Simulation summary

[r2SCAN+rVV10 and r2SCAN] monoclinic Sn3GeSe4 in Pm, monoclinic: strongest infrared line = 125 cm-1, strongest infrared line's intensity = 920 km/mol, total infrared intensity = 3015 km/mol, highest polar longitudinal frequency = 217 cm-1
[r2SCAN+U and HSE06] orthorhombic TaVO4 in Cmmm, orthorhombic: strongest infrared line = 306 cm-1, strongest infrared line's intensity = 2362 km/mol, total infrared intensity = 8900 km/mol, highest polar longitudinal frequency = 829 cm-1
[r2SCAN+U and HSE06] rutile-type MnF2: strongest infrared line = 358 cm-1, strongest infrared line's intensity = 340 km/mol, total infrared intensity = 755 km/mol, highest polar longitudinal frequency = 495 cm-1
[r2SCAN+rVV10 and r2SCAN] orthorhombic HgZnTe2 in Pmn21, orthorhombic: strongest infrared line = 172 cm-1, strongest infrared line's intensity = 108 km/mol, total infrared intensity = 587 km/mol, highest polar longitudinal frequency = 193 cm-1
[r2SCAN] triclinic SrY2Si3O10 in P-1, triclinic: strongest infrared line = 869 cm-1, strongest infrared line's intensity = 1040 km/mol, total infrared intensity = 12256 km/mol, highest polar longitudinal frequency = 1094 cm-1
[r2SCAN and HSE06] monoclinic CsVP2S7 in C2, monoclinic: strongest infrared line = 592 cm-1, strongest infrared line's intensity = 950 km/mol, total infrared intensity = 4444 km/mol, highest polar longitudinal frequency = 625 cm-1
[r2SCAN] orthorhombic Y3GaO6 in Cmc21, orthorhombic: strongest infrared line = 325 cm-1, strongest infrared line's intensity = 1480 km/mol, total infrared intensity = 7609 km/mol, highest polar longitudinal frequency = 693 cm-1
[r2SCAN] defect chalcopyrite CdGa2S4 in I-4, tetragonal: strongest infrared line = 318 cm-1, strongest infrared line's intensity = 1071 km/mol, total infrared intensity = 2179 km/mol, highest polar longitudinal frequency = 390 cm-1
[r2SCAN and HSE06] rhombohedral PdTiF6 in R-3, rhombohedral: strongest infrared line = 510 cm-1, strongest infrared line's intensity = 2339 km/mol, total infrared intensity = 4438 km/mol, highest polar longitudinal frequency = 720 cm-1
[r2SCAN+rVV10 and r2SCAN] InGeS3 in C2/m: strongest infrared line = 320 cm-1, strongest infrared line's intensity = 343 km/mol, total infrared intensity = 1724 km/mol, highest polar longitudinal frequency = 414 cm-1
[r2SCAN] monoclinic Y(CN2)F in P21/m, monoclinic: strongest infrared line = 2098 cm-1, strongest infrared line's intensity = 3955 km/mol, total infrared intensity = 5696 km/mol, highest polar longitudinal frequency = 2248 cm-1
[r2SCAN] orthorhombic BaCuScSe3 in Cmcm, orthorhombic: strongest infrared line = 146 cm-1, strongest infrared line's intensity = 711 km/mol, total infrared intensity = 2052 km/mol, highest polar longitudinal frequency = 263 cm-1
[r2SCAN+U and HSE06] monoclinic Ca2MnVO7 in Cm, monoclinic: strongest infrared line = 815 cm-1, strongest infrared line's intensity = 2455 km/mol, total infrared intensity = 10358 km/mol, highest polar longitudinal frequency = 994 cm-1
[r2SCAN and HSE06] ZnCoON in P4/nmm: strongest infrared line = 446 cm-1, strongest infrared line's intensity = 1046 km/mol, total infrared intensity = 2987 km/mol, highest polar longitudinal frequency = 732 cm-1
[r2SCAN+U and HSE06] monoclinic La2NiGaO6 in P21/c, monoclinic: strongest infrared line = 312 cm-1, strongest infrared line's intensity = 1175 km/mol, total infrared intensity = 8912 km/mol, highest polar longitudinal frequency = 682 cm-1
[r2SCAN+rVV10 and r2SCAN] lizardite-1T (Mg3Si2O5(OH)4): strongest infrared line = 434 cm-1, strongest infrared line's intensity = 2606 km/mol, total infrared intensity = 10248 km/mol, highest polar longitudinal frequency = 3851 cm-1
[r2SCAN] tetragonal Nb2Ir2GaSb in I-42d, tetragonal: strongest infrared line = 203 cm-1, strongest infrared line's intensity = 1626 km/mol, total infrared intensity = 2672 km/mol, highest polar longitudinal frequency = 263 cm-1
[r2SCAN+rVV10 and r2SCAN] BaCdSbF in P4/nmm: strongest infrared line = 235 cm-1, strongest infrared line's intensity = 369 km/mol, total infrared intensity = 1198 km/mol, highest polar longitudinal frequency = 309 cm-1
[r2SCAN] cubic Ca2NH in Fd-3m, cubic: strongest infrared line = 335 cm-1, strongest infrared line's intensity = 3476 km/mol, total infrared intensity = 6371 km/mol, highest polar longitudinal frequency = 839 cm-1
[r2SCAN+U and HSE06] MnGeO4 in Cmmm: strongest infrared line = 519 cm-1, strongest infrared line's intensity = 2508 km/mol, total infrared intensity = 6896 km/mol, highest polar longitudinal frequency = 826 cm-1
[r2SCAN] monoclinic InTaO4 in C2/m, monoclinic: strongest infrared line = 507 cm-1, strongest infrared line's intensity = 1885 km/mol, total infrared intensity = 6604 km/mol, highest polar longitudinal frequency = 996 cm-1
[r2SCAN] trigonal SrPtF6 in P-31c, trigonal: strongest infrared line = 565 cm-1, strongest infrared line's intensity = 480 km/mol, total infrared intensity = 1586 km/mol, highest polar longitudinal frequency = 635 cm-1
[r2SCAN+rVV10 and r2SCAN] tetragonal Ba2Sr2Bi2Se in I4/mmm, tetragonal: strongest infrared line = 54 cm-1, strongest infrared line's intensity = 332 km/mol, total infrared intensity = 1368 km/mol, highest polar longitudinal frequency = 266 cm-1
[r2SCAN] cubic Cs2PtH6 in Fm-3m, cubic: strongest infrared line = 1709 cm-1, strongest infrared line's intensity = 5968 km/mol, total infrared intensity = 6198 km/mol, highest polar longitudinal frequency = 1770 cm-1